Task: estimate the r2SCAN+D3(BJ) result for wolframite-type magnesium molybdate in P2/c.
Answer: heat of formation -2.5 eV per atom
As measured, MgMoO4 (C2/m) has a formation enthalpy of -329.9 kcal/mol (298 K).

Task: estimate the vdW-DF2 result for SrAu2CuSn in I-4m2 (remark: doubtful: it relaxed to a cell whose proportions differ from the given one's by over 8%).
Answer: heat of formation -0.5 eV per atom

Task: estimate the DFT-PBEsol result for intermetallic La₃In₂ in I4/mmm.
Answer: heat of formation -0.4 eV per atom

Q: What does DFT (LDA) give for WVGe2Si2 in Amm2 (remark: doubtful: it includes the strain energy of another functional's geometry)?
A: The heat of formation is -0.3 eV per atom.

Task: estimate the DFT-HSE06 result for Ga₄AlP₂Bi₃ in Cm.
Answer: heat of formation -0.2 eV per atom

Q: What does MACE-MPA-0 (machine-learned potential) give for hafnium vanadium nitride (HfV₃N₄) in I4/mmm?
A: The heat of formation is -1.2 eV per atom.

Task: estimate the r2SCAN+D4 result for Ga₂Al₃P₄As in Imm2.
Answer: heat of formation -0.6 eV per atom

Q: What does PBEsol+D3(BJ) give for Cd4MgSeTe4 in R3m (remark: doubtful: it includes the strain energy of another functional's geometry)?
A: The heat of formation is -0.4 eV per atom.

Q: What does PET-OMat-S (machine-learned potential) give for Pb₄CdSTe₄ in R3̄m?
A: The heat of formation is -0.4 eV per atom.

Task: estimate the DFT (LDA) result for scandium gallium aluminum nitride (ScGaAl₂N₄) in P2/m.
Answer: heat of formation -1.5 eV per atom

Task: estimate the PET-OMAD-S (machine-learned potential) result for intermetallic CaAu₅ in P6/mmm.
Answer: heat of formation -0.4 eV per atom

Q: What does DFT-r2SCAN give for lanthanum gallium zinc germanide (La₂GaZn₂Ge) in P6̄m2?
A: The heat of formation is -0.7 eV per atom.

Q: What does DFT-PBEsol give for Cd₆HgSe₃Te₄ in R3m?
A: The heat of formation is -0.4 eV per atom.

Task: estimate the DFT-PBEsol result for intermetallic Y₂Pt₃Cu in R3̄m.
Answer: heat of formation -1.0 eV per atom

Task: estimate the MACE-MPA-0 (machine-learned potential) result for intermetallic Lu₂Ga in I4/mmm.
Answer: heat of formation -0.4 eV per atom

Task: estimate the DFT-HSE06 result for intermetallic CaPt₂Sn in P4/mmm.
Answer: heat of formation -0.7 eV per atom